DFT results

| crystal | space group | system | method | remark | result |
|---|---|---|---|---|---|
| CH2 adsorbed on the mixed aluminum/scandium-terminated (111) face of Al3Sc already covered with 8.6 CH3 species per square nanometer | - | 1.16 nm² cell | r²SCAN+rVV10//rev-vdW-DF2 | the same calculation in rev-vdW-DF2 missed its lab check on clean surfaces | formation energy relative to CH4(g) and H2(g) 1.27 eV; shift in adsorption energy vs. the clean surface (positive if weaker) 0.87 eV |
| InP | F-43m, No. 216 | ordered alloy with Sn substituting for 1 of 8 In atoms, neutral In7SnP8 cell of symmetry F-43m, in shear on (111) along [11-2], other stresses relaxed | r²SCAN | - | shear stress based on instantaneous area at a shear strain γ of 42% 3.57 GPa; shear stress based on instantaneous area at a shear strain γ of 45.5% 3.60 GPa; shear stress based on instantaneous area at a shear strain γ of 47.2% 3.55 GPa; shear stress based on instantaneous area at a shear strain γ of 49% 3.35 GPa |
| unsupported (100) nanosheet comprising 6 cationic layers of orthorhombic Pca21-HfO2 | - | polar axis c, 1×2 cell, bare, doped with 1 N for O and 1 F for O per 51 Å² cell, dopants in the outermost cation layer | one-shot HSE06 on r²SCAN+rVV10 orbitals and geometries | not checked against measurements | N incorporation energy from HF and NH3 with H2O formed 0.982 eV per N |
| bare θ-TaN(0001), ending in Ta | - | Mo atom (in F4Mo; bonded to 4 F, and to Ta of the surface) of reacted MoF6 (split into F4Mo (on Ta) and 2 × F (on Ta)), coverage 1.12 per nm² | RPBE ΔSCF on r²SCAN+rVV10 geometries | not checked against measurements; the surface is metastable, as it has a lower form; other products may be lower; less sure for a transition metal in a compound | XPS chemical shift of Mo 3d5/2 vs. Mo bonded to 6 F in MoF6(g) (adsorbate-free surface work function added) -8.92 eV |
| zinc-blende GaAs | F-43m | Ga on As's site next to Ga on As's site, charge +1, spin 1/2, about Cs symmetry, nucleus: Ga with 5 Ga at 2.38 to 2.91 Å, part of the defect, 2.91 Å from the atom with the most spin | r²SCAN on HSE06 geometries | the ground state is unsure | Voronoi atomic spin population ρ -0.009 electrons |
| diamond cubic Si | Fd-3m, No. 227 | cobalt-gallium pair (Co_i–Ga_Si), charge 0, spin 1, about C3v symmetry, nucleus: Si with 3 Si at 2.35 to 2.36 Å, 1 Ga at 2.45 Å and 1 Co at 2.72 Å, 2.72 Å from the atom with the most spin, mean of 3 alike | HSE06 | the isotropic part lacks core polarization | weakest principal silicon-29 hyperfine coupling -13.2 MHz; intermediate-magnitude principal value of the ²⁹Si hyperfine tensor -13.6 MHz; ²⁹Si A-tensor eigenvalue of greatest magnitude -15.2 MHz |
| amorphous Ga-Zn oxide (Ga:Zn = 1:1) | - | Ga atom (bonded to 4 O; 3.27 Å from the defect) at an O vacancy (charge +2; the missing O was bonded to 4 Zn; nearest metals Zn at 2.3 Å, Zn at 2.5 Å, Zn at 2.7 Å, Zn at 2.7 Å and Ga at 3.3 Å) | LAK on r²SCAN geometries | such values missed their lab check; a learned potential made the glass | NQCC C_Q for Ga-71 -16.7 MHz |
| 2H-WS2 | - | hydrogen-molybdenum pair (H_i–Mo_W), 2H polytype, at the measured lattice, charge +1, atom: S with 2 W at 2.39 to 2.40 Å and 1 Mo at 2.40 Å, 2.4 Å from the defect | PBEsol ΔSCF on r²SCAN geometries | such values missed their lab check, which had only other elements | S 2p core-electron binding energy shift (ΔCEBE) relative to the pristine lattice 0.43 eV |
| a free-standing (112) film of 8 cation layers cut from tetragonal (P42/nmc) Hf0.5Zr0.5O2 | - | indexed on a 3.6 × 3.6 × 5.2 Å cell, Hf and Zr in alternate planes, with 3 HF taken up on each face per 37 Å² cell | r²SCAN+rVV10 | not checked against measurements; it may have no barrier to the lower form; sensitive to the arrangement of H; only metastable; the k-mesh can miss a band edge | electron affinity from the bulk CBM, averaged over both surfaces 2.40 eV |
| zircon-type HfSiO4 | - | nickel replacing hafnium, charge -1, spin 3/2, about Cs symmetry, nucleus: Hf with 8 O at 2.10 to 2.29 Å, 3.5 Å from the atom with the most spin, mean of 2 alike | DD-PBE0 on HSE06 geometries | - | Voronoi atomic spin population ρ 0.001 electrons |
| MoO2I2(a) → MoOI2(a) + O(a) on the Mo(321) surface with a preadsorbed silicon density of 5.4 atoms/nm² | - | 1.11 nm² cell | harmonic transition-state theory on r²SCAN+rVV10//rev-vdW-DF2 | the same calculation in rev-vdW-DF2 missed its lab check on clean surfaces' barriers; may be too fast, as any rise to the separated fragments isn't counted | log₁₀ of the surface reaction probability per collision from the gas phase at 300 °C 0.0 |
| wurtzite GaN | P6_3mc, No. 186 | boron-arsenic pair (B_Ga–As_N), charge +1, spin 1/2, about Cs symmetry | DD-PBE0 on HSE06 geometries | - | N↑ − N↓ summed over all As atoms 0.36 electrons; N↑ − N↓ summed over all B atoms 0.07 electrons; N↑ − N↓ summed over all Ga atoms 0.07 electrons; N↑ − N↓ summed over all N atoms 0.50 electrons |
| MoSi2 | I4/mmm, No. 139 | vacancy-mediated migration of palladium, on Mo's site, paired with a vacancy of Mo | r²SCAN | not checked against measurements; may not be converged with the cell's size | impurity–vacancy binding energy (positive if attractive) 0.27 eV |
| bare RuO2(110) | - | ordered monolayer of the sulfonic acid C8H18O3S (R-SO3H → RSO3* + H*, R = octyl, H* on a surface anion) | BEEF-vdW on rev-vdW-DF2 geometries | this kind of calculation missed its lab check; r2SCAN+rVV10's magnetism here may be an artefact; at one density or more, not every molecule is bonded to the surface; at one density or more, protons moved, so the layer isn't quite the equation's product; at one density or more, without spin, though the layer may be magnetic | coverage Γ of lowest E per molecule (tested at 2.55, 3.4 and 5.1) 2.55 molecules/nm² |
| hydrolysis of the Si–F bond of Si(OH)3-F in water | - | 6 further explicit waters, in pure water, associative path | ωB97M-V/SMD//B3LYP-D4 | this method missed its lab check; the change with temperature is unreliable | largest free energy barrier at 80 °C measured from the reactants or any preceding minimum 79.5 kJ mol⁻¹; log10(k_Eyring/s⁻¹) per bond at 80 °C in pure water 1.1; largest free energy barrier at 160 °C measured from the reactants or any preceding minimum 96.6 kJ mol⁻¹; log10(k_Eyring/s⁻¹) per bond at 160 °C in pure water 1.3 |
| a-InZnO (In:Zn = 1:1) | - | O atom (bonded to 2 In and 2 Zn; 3.61 Å from the defect) at an O vacancy holding two H (charge +2; as one H on metal and a hydroxyl; the missing O was bonded to 3 In and 1 Zn; nearest metals Zn at 1.8 Å, In at 2.2 Å, In at 2.3 Å, In at 2.8 Å and In at 3.0 Å) | r²SCAN | not checked against measurements; a learned potential made the glass; without the cell's charged background, about 0.2 eV higher per unit of positive charge; with the core hole its sign may differ | O 1s binding energy shift without final-state effects, relative to the O average in the defect-free film 0.37 eV; initial-state O 1s core-level shift (CLS) from the same atom's binding energy in the pristine structure 0.04 eV |